Simulation summary

rev-vdW-DF2 gives the reaction MoI2* → MoI* + I* on Mo(321) (remark: DFT didn't follow the whole path) a Mo-I separation at the saddle point for the dissociating bond of 2.91 Å, a magnitude of the imaginary frequency at the transition state in the rigid-slab approximation of 16 1/cm, a net charge on the adsorbate at the saddle point (Bader partitioning) of -0.74 e and a ZPVE correction to the forward barrier height of 0.00 eV.